Q: What does PBEsol ΔSCF on r²SCAN+rVV10 geometries give for a surface O atom (bonded to Si, and to Mo of the adsorbate; 0.5 Å below the adsorbate-free surface's top heavy atom) beside the adsorbed product of the step O-Mo(NtBu)2(NMe2)* + NH3 → O-Mo(NtBu)2(NH2)* + HNMe2 (earlier: Mo(NtBu)2(NMe2)2 binds at O-H and loses NMe2 as HNMe2) on α-cristobalite SiO2(101) with 4.9 single silanols per nm² (coverage 0.61 per nm²) (remark: its lab check passed, but had no case like this; the product may have lower forms)?
A: The O 1s binding energy (referenced to the vacuum level of the adsorbate-free surface, calibrated to one measured line) is 536.78 eV and the O 1s CLS relative to the substrate component is -1.17 eV.